Computed values

When MgAs$_{2}$ in I4$_{1}$22, tetragonal is calculated with PBEsol, the CBM effective mass is 0.12 m₀.